Simulation summary

r2SCAN+rVV10 with HSE06 band edges run on Ruddlesden-Popper Ba2ZrS4, K(Ba), in the growth environment that most promotes this defect (remark: The perfect crystal gains by a distortion that a defect or a carrier set off in another calculation, so it is probably unstable at 0 K, and these numbers are for the undistorted form) finished: formation energy E_f of the defect with charge -1 for a Fermi level at the top of the valence band = 1.31 eV